Simulation summary

Ti3NbN4 in #47, on the lattice of HfTi3N4
functional: r²SCAN
density of states within about 0.2 eV of the Fermi level: 0.417 states/eV per atom